crystal & space group & case & theory & ionization energy [eV] \\
\hline
Ag2HfCl6 & P-31m & sheet, 3 layers & r2SCAN+D3(BJ) & 7.1 \\
Ga₂Al₂PSb₃ & #8 & (010) surface plane, 4.2 Å thick film & GGA-PBEsol & 5.1 \\